First-principles data

| compound | symmetry | system | functional | remark | result |
|---|---|---|---|---|---|
| Ta9Co2S6 | P-62m | Ni(Co) defect, 1 in 4 | DFT (PBEsol) | - | N(E) within ~0.4 eV of E_F 0.504 states/eV per atom |
| ScFeAl | Amm2 | neutral Fe vacancy (site 2 of 3), 36-atom cell | r2SCAN meta-GGA | - | mean outward relaxation of the nearest neighbours around the defect 0.031 Å; maximum atomic displacement in the host lattice 0.077 Å |
| Cs2PtH4 | P42/mnm | - | r2SCAN meta-GGA | - | a-axis length 6.201 Å; unit-cell edge length c 8.759 Å |
| Zr3N2 | R3m | - | HSE06 hybrid DFT | - | N(E) within ~0.2 eV of E_F 0.548 states/eV per atom |
| CoPt3 | Pm-3m | Ga substituting for Pt, 8.33% Ga | r2SCAN meta-GGA | - | N(E) within ~0.4 eV of E_F 0.708 states/eV per atom; spin polarisation in the vicinity of the Fermi level -28.85 %; total spin moment m_s of the cell 11.62 μ_B; maximum local spin moment 2.214 μ_B |
| CaPdMnGe2 (100) surface | I-4m2 | 6.2 Å film | HSE06 hybrid DFT | - | vacuum work function 3.79 eV |
| CaAg2Zn2 (100) surface | I4/mmm | 6.2 Å film | r2SCAN meta-GGA | - | surface formation energy 0.86 J/m² |
| PbN3Cl | P21/m | - | DD-RSH-CAM | - | theoretical widest DOS gap near the Fermi level E_F 4.542 eV; theoretical energy gap between occupied and unoccupied states 4.542 eV |
| Fe2As2SbP | C2/m | - | SCAN | doubtful: it includes the strain energy of another functional's geometry | formation enthalpy -0.17 eV/atom |
| LaZrSi (100) surface | P4/nmm | 6.4 Å film | DFT (PBEsol) | - | surface formation energy 1.44 J/m² |
| ordered MgS0.25Te0.75 | Pmn21 | Sb(Mg) defect (site 3 of 3), 1 in 16 | DFT-LDA | - | total spin moment m_s of the cell 1 μ_B; maximum local spin moment 0.258 μ_B |
| Au14ZnIn | P4/mmm | Pd(Au) defect (site 2 of 5), 1 in 28 | r2SCAN meta-GGA | - | N(E) within ~0.4 eV of E_F 0.311 states/eV per atom |